An O atom (bonded to 1 In, 1 Ga and 2 Zn; 3.70 Å from the defect) at an O vacancy holding one H (charge -1; as H on metal; the missing O was bonded to 1 In, 1 Ga and 1 Zn; nearest metals Ga at 1.4 Å, In at 1.7 Å, Zn at 2.2 Å, Zn at 3.3 Å and In at 3.5 Å) in glassy InGaZnO4 was studied in HSE06 on r²SCAN geometries (remark: such values missed their lab check; a learned potential made the glass; metals trap two of the electrons, and in HSE06 such forms are almost never as stable as charge +1), where its ¹⁷O NMR quadrupolar coupling parameter C_Q equals -2.42 MHz.